PBEsol ΔSCF on r2SCAN+rVV10 geometries run on Ru(0001), with a quarter layer of O in hcp hollows (2×2), C atom (bonded to 3 H and C; 5.5 Å above the adsorbate-free surface's top heavy atom; one of 3 alike) of intact adsorbed Si(OEt)4, coverage 0.99 per nm² (remark: its lab check passed, but had no case like this; the hole is probably overscreened in this small cell; a charge-transfer final state, so the main line may lie higher) finished: core-level C 1s binding energy (from the Fermi level, calibrated to one measured line) = 286.23 eV
transition-state theory on HSE06-D3(BJ)//r2SCAN+rVV10 run on Cu₂O(100) with 5.6 bridging OH/nm² (model of native copper oxide), MoCl5 adsorbed on a full inhibitor layer of bis(dimethylamino)dimethylsilane (bound by SiMe2(NMe2)2 + H* → SiC4H12N* + C2H7N; 1.4 per nm²), 1.43 nm² of surface per supercell (remark: not checked against measurements; its electronic state is in doubt; with estimated vibrations) finished: Arrhenius activation energy of molecular desorption (400 °C) = 2.13 eV, log10 of the rate constant of molecular desorption in s⁻¹ (250 °C) = -3.6, log10 of the rate constant of molecular desorption in s⁻¹ (400 °C) = 1.0, log10 of the rate constant of molecular desorption in s⁻¹ (550 °C) = 3.9
HSE06-D3(BJ)//r2SCAN+rVV10 run on unmodified (10-10) surface of B4-type (wurtzite) ZnO, reaction Zn* + 2 HCl(g) + 2 N2H4(g) → Zn vacancy holding 2 H + ZnCl2(N2H4)2(g) at a top Zn atom (originally bonded to 3 O), periodic surface cell, 1.34 nm² in area (remark: not checked against measurements; the last uptake includes an O atom's return to its site) finished: overall reaction energy per atom removed = -3.17 eV
DFT-LDA run on polar o-phase of Hf₀.₅Zr₀.₅O₂ (Pca2₁), (101)-oriented film at -2% biaxial strain, single Hf₁₆Zr₁₆O₆₄ special quasirandom structure (remark: not checked against measurements) finished: mean static permittivity (at fixed strain) = 21.7, static permittivity normal to the film (at fixed strain) = 22.1, mean optical permittivity = 5.35, static permittivity along the long axis a (at fixed strain) = 19.6, static permittivity along b (at fixed strain) = 22.8, static permittivity along the polar axis c (at fixed strain) = 22.8
r2SCAN+rVV10 run on free-standing (010) slab of polar orthorhombic (Pca21) Hf₀.₅Zr₀.₅O₂ with 2 cation layers, c-axis polarization, plane-by-plane Hf/Zr alternation, top and bottom each with 2 × (2 F in place of one O) per 27 Å² cell (remark: not checked against measurements; it may have no barrier to the lower form; only metastable) finished: polar displacement in the film's middle as a share of the bulk's (along the bulk's direction) = 99 %, polar displacement of the cations relative to the anions in the film's middle (in-plane magnitude) = 0.285 Å, polar displacement of the cations relative to the anions in the film's middle (out-of-plane magnitude) = 0.000 Å
r2SCAN with a full core hole run on amorphous InZnO_x (In/Zn = 1/3), O atom (neighbours Zn at 1.92 Å (which has 4 O), In at 2.09 Å (6 O), In at 2.15 Å (5 O)), non-defective cell, melt-quench realization 1, spectrum broadened by 1 eV, photon energies calibrated using the experimental ZnO peak (remark: not checked against measurements; a learned potential made the glass) finished: peak cross-section of the O K-edge absorption (1st of 3 peaks) = 0.86 Mb, peak cross-section of the O K-edge absorption (2nd of 3 peaks) = 0.74 Mb, peak cross-section of the O K-edge absorption (3rd of 3 peaks) = 0.89 Mb
r2SCAN meta-GGA run on melt-quenched amorphous InGaZnO₄ (quench rate 3 K/ps), In atom (bonded to 6 O; 3.84 Å from the defect) at interstitial H (charge +1; as a hydroxyl; nearest metals Zn at 2.4 Å, Zn at 2.4 Å, In at 2.6 Å, Zn at 2.7 Å and In at 2.9 Å) (remark: not checked against measurements; a learned potential made the glass; without the cell's charged background, about 0.2 eV higher per unit of positive charge; with the core hole its sign may differ) finished: initial-state In 1s binding-energy shift (relative to its element's mean in the defect-free film) = -0.07 eV, initial-state In 1s binding-energy shift (relative to the same atom without the defect) = 0.02 eV
transition-state theory on HSE06-D3(BJ)//r2SCAN+rVV10 run on amorphous Si₃N₄ surface with 4.3 NH₂ nm⁻² and 4.3 NH nm⁻², dichlorobis(cyclopentadienyl)hafnium adsorbed on a full inhibitor layer of acetic acid (bound by AcOH + NH2* → C2H3O2* + NH3; 4.3 per nm²), 1.16 nm² of surface per supercell (remark: not checked against measurements; one patch of a glass that a learned potential made; the slab has a lower form; with estimated vibrations) finished: Arrhenius activation energy of molecular desorption (250 °C) = 0.85 eV, log10 of the rate constant of molecular desorption in s⁻¹ (150 °C) = 7.5, log10 of the rate constant of molecular desorption in s⁻¹ (250 °C) = 9.4, log10 of the rate constant of molecular desorption in s⁻¹ (350 °C) = 10.7
r2SCAN meta-GGA run on Ge dangling bond backed by two Si and one Ge near the interface of SiO₂ on relaxed Si₀.₂₅Ge₀.₇₅(001), 1.4 Å into the Si0.25Ge0.75 from interface 1, total charge +1, reaction: Ge-H + H in a bond of the channel → bare Ge + H2 (remark: one path at one site in one model; the reactants have a lower arrangement; only H's modes are counted; the same calculation in HSE06 missed its lab check) finished: zero-point correction to the forward barrier (with hydrogen) = -0.093 eV, zero-point correction to the forward barrier (with deuterium) = -0.066 eV, zero-point correction to the reverse barrier (with hydrogen) = -0.057 eV, zero-point correction to the reverse barrier (with deuterium) = -0.040 eV, zero-point correction to the reaction energy (with hydrogen) = -0.036 eV, zero-point correction to the reaction energy (with deuterium) = -0.026 eV
PBEsol ΔSCF on r2SCAN+rVV10 geometries run on pristine p(2×2)-reconstructed Si(100) with buckled dimers, O atom (bonded to C) of intact adsorbed COS, adsorbate coverage of 0.85 per nm² (remark: its lab check passed, but had no case like this; partly dissociated, with a bond stretched by over 18%; less sure, as electrons probably drifted into a level that the hole pulls down) finished: core-level O 1s binding energy (from the vacuum level of the adsorbate-free surface, calibrated to one measured line) = 536.27 eV
transition-state theory on r2SCAN+rVV10 run on bare TiN(100), reaction [C6H6N]* + Ru(EtCp)2 → EtCp* + [C6H6N]Ru(EtCp)* (Ru(EtCp)2 = bis(ethylcyclopentadienyl)ruthenium) at a full inhibitor layer of aniline (bound by aniline → C6H6N* + ½ H2; 4.5 per nm²), less one molecule per cell,, 1.78 nm² cell, gas at 10 Pa (remark: not checked against measurements; a lower path may exist; from a constrained structure, not a true saddle; its electronic state is in doubt; the final products' energy is unknown; with estimated vibrations) finished: log10 of the net rate per site in s⁻¹, ignoring competing reactions (150 °C) = -50.0, log10 of the net rate per site in s⁻¹, ignoring competing reactions (250 °C) = -40.6, log10 of the net rate per site in s⁻¹, ignoring competing reactions (350 °C) = -34.2
ωB97M-V//ωB97X-D3(BJ) run on gas-phase dissociative ionization e⁻ + Mo(CO)4(NMe3) → Mo(CO)3(NMe3) + CO⁺ + 2 e⁻ (remark: not checked against measurements) finished: thermochemical threshold energy at 0 K = 15.65 eV
rev-vdW-DF2//r2SCAN+rVV10 run on bare Ir(111) facet, reaction Br* + H* → HBr (ligand's removal by adsorbed hydrogen; following HBr → Br* + H*), slab model with a 1.02 nm² lateral cell (remark: not checked against measurements) finished: activation barrier = 1.37 eV, reverse barrier (from the adsorbed products) = 0.01 eV, overall barrier (largest rise from any state to a later one, desorption included) = 1.71 eV
HSE06 on r2SCAN+rVV10 geometries run on antipolar orthorhombic HfO₂ (space group Pbca) in which lanthanum and scandium substitute for 6.25% and 6.25% of the cations, respectively, and 3.12% of the oxygen sites are left empty to compensate, fully relaxed, single Hf₂₈La₂Sc₂O₆₂ SQS (remark: not checked against measurements) finished: calculated band gap (counting any defect levels) = 5.14 eV
ωB97M-V//ωB97X-D3(BJ) run on dissociation of ZrS⁺ into Zr and S⁺ in the gas phase (remark: not checked against measurements; an atom's spin-orbit lowering may be too small) finished: dissociation energy at 0 K = 9.02 eV
ωB97M-V//ωB97X-D3(BJ) run on gas-phase dissociative ionization e⁻ + WCl5(OMe2) → WCl5⁺ + Me2O + 2 e⁻ (remark: not checked against measurements; far from the other functionals) finished: thermochemical threshold energy at 0 K = 9.67 eV